Simulation summary

[PET-MAD-S 1.6 (machine-learned potential)] LaYCu2Ga2 in P-3m1 (remark: without LO-TO splitting): highest optical phonon frequency at Γ = 183 cm^-1
[r2SCAN] rutile titania, +1.8% [110]/[001] shear strain (remark: without LO-TO splitting): highest optical phonon frequency at Γ = 812 cm^-1 [experiment: unstrained TiO2 (rutile, P42/mnm): highest zone-centre phonon = 826 cm⁻¹ (Raman-active B2g mode)]
[PBEsol] RuCoNiAl₃ in P4mm, No. 99, +2% equibiaxial strain in (110), other strain components zero (remark: without LO-TO splitting): highest optical phonon frequency at Γ = 364 cm^-1
[r2SCAN] Hg5Zn2Se7 in I-4m2 (remark: without LO-TO splitting): highest optical phonon frequency at Γ = 204 cm^-1
[GFN1-xTB (tight binding)] B₇NP₆ in R3, No. 146 (remark: without LO-TO splitting): highest optical phonon frequency at Γ = 823 cm^-1
[PET-MAD-S 1.6 (machine-learned potential)] HfTaTi₂N₂ in Pm, No. 6 (remark: without LO-TO splitting): highest optical phonon frequency at Γ = 584 cm^-1
[r2SCAN] CuBOSe in Cc, at 3 GPa (remark: without LO-TO splitting): highest optical phonon frequency at Γ = 1163 cm^-1
[PBEsol] GaB₂N₂P in I4̄m2, No. 119, (001) biaxial strain, ε = -1.2% (remark: without LO-TO splitting): highest optical phonon frequency at Γ = 942 cm^-1
[PET-MAD-S 1.6 (machine-learned potential)] La₂GaSi₂ in Immm, No. 71 (remark: without LO-TO splitting): highest optical phonon frequency at Γ = 288 cm^-1
[r2SCAN] ScCuSe2 in P-421m, on the lattice of ScCuS2 (remark: without LO-TO splitting): highest optical phonon frequency at Γ = 313 cm^-1
[SevenNet-0 (machine-learned potential)] NiZnAl₄ in I4₁/amd, No. 141 (remark: without LO-TO splitting): highest optical phonon frequency at Γ = 338 cm^-1
[HSE06] RuCu₂Al₃ in P4/mmm, No. 123 (remark: without LO-TO splitting): highest optical phonon frequency at Γ = 408 cm^-1
[r2SCAN] Sc₃InN₄ in Pmmm, No. 47, (010) biaxial strain, ε = -1.2% (remark: without LO-TO splitting): highest optical phonon frequency at Γ = 632 cm^-1
[HSE06] Li2MgBr4 in Cmmm, +2.25% shear strain between [100] and [001] (remark: without LO-TO splitting): highest optical phonon frequency at Γ = 335 cm^-1
[PET-MAD-S 1.6 (machine-learned potential)] In₃GaAlP₅ in R3m, No. 160, lattice parameters set to In₃GaAlAs₅ values (remark: without LO-TO splitting): highest optical phonon frequency at Γ = 403 cm^-1
[PBEsol] MnFeAuAl3 in I4/mmm (remark: without LO-TO splitting): highest optical phonon frequency at Γ = 378 cm^-1
[PBEsol] Y₂Sc₂Se₃S in Pm, No. 6, (001) biaxial strain, ε = -3% (remark: without LO-TO splitting): highest optical phonon frequency at Γ = 342 cm^-1
[PBEsol] Ta₂WMoP₄ in Pmm2, No. 25 (remark: without LO-TO splitting): highest optical phonon frequency at Γ = 427 cm^-1
[r2SCAN] PdCo₈ in I4/mmm, No. 139 (remark: without LO-TO splitting): highest optical phonon frequency at Γ = 273 cm^-1
[r2SCAN+D3(BJ)] alpha-Bi₂SeO₅ (remark: without LO-TO splitting): highest optical phonon frequency at Γ = 819 cm^-1
[PBEsol] NaLiS in F4̄3m, No. 216 (remark: without LO-TO splitting): highest optical phonon frequency at Γ = 266 cm^-1
[EAM (force field)] Ti₂TaMo₃ in Cmmm, No. 65 (remark: without LO-TO splitting): highest optical phonon frequency at Γ = 284 cm^-1
[PET-MAD-S 1.6 (machine-learned potential)] Ge4Sn2S4TeSe in Cm, -1.5% biaxial strain in the (001) plane (remark: doubtful: it relaxed to a cell whose proportions differ from the given one's by over 8%; without LO-TO splitting): highest optical phonon frequency at Γ = 270 cm^-1
[PET-OMat-S (machine-learned potential)] HfAuSn in F4̄3m, No. 216 (remark: without LO-TO splitting): highest optical phonon frequency at Γ = 135 cm^-1